First-principles data

ωB97M-V//PBE0-D3(BJ) predicts that the gas-phase reaction CoCp(CO)2 + H2 → CoH(CO)2 + CpH (remark: not checked against measurements; unsure, as CCSD(T) disagrees; a ground state's spin is unsure) has a reaction enthalpy at 298 K of 197.9 kJ/mol, a Gibbs energy of reaction at 298 K and 1 bar of 171 kJ/mol, a Gibbs energy of reaction at 500 K and 1 bar of 152 kJ/mol and a Gibbs energy of reaction at 700 K and 1 bar of 134 kJ/mol.
ωB97M(2) with measured sublimation enthalpies predicts that the reaction IrH(PF3)4(g) + 23/3 NH3(g) → Ir(s) + 23/6 N2(g) + 4 PH3(g) + 12 HF(g) (remark: the same calculation in ωB97M-V missed its lab check) has a reaction enthalpy at 298 K of 12.65 eV.